Calculated properties

Crystal; Symmetry; Case; Functional; Formation energy [eV]
Ca2PtPd3Al4; P-4m2; neutral Pd-on-Pt antisite, 40-atom cell, from the pure elements; DFT-PBEsol; 0.46